Simulation summary

[PET-OMat-S (machine-learned potential)] Ru3W (No. 47): bulk modulus B = 287 GPa